{"compound": "AgCuCdSnSeS3", "space_group": "P1", "method": "sX-LDA", "remark": "doubtful: it includes the strain energy of another functional's geometry", "energy of mixing from AgCuCdSnSe4 and AgCuCdSnS4 in the I-4 structure [meV/atom]": 2.130}